Crystal  Symmetry  System  Method  Remark  Total magnetic moment per atom [Bohr magnetons per atom]
LiSc₂RuO₆  C2/m  -  r²SCAN  -  0.30
CoPt₂Ni₉  P3̄m1  -1% biaxial strain in the (0001) plane  r²SCAN  -  0.81
Fe₅Mn₃  I4/mmm  -  HSE12  doubtful: it relaxed to a cell whose proportions differ from the given one's by over 8%  3.51
HfTi₂Cr₂N₅  R3m  +1.6% biaxial strain in the (0001) plane  HSE12  -  0.54
Ti₂CrCN₂  Fmm2  -  r²SCAN  -  0.00
FeCoSi  Pnma  +1.2% biaxial strain in the (010) plane  r²SCAN  -  0.94
MoVS₂Se₂  P6̄m2  -  rev-vdW-DF2  -  0.12
ordered Hf₀.₅Zr₀.₅Fe₂  F4̄3m  -  LDA  -  0.65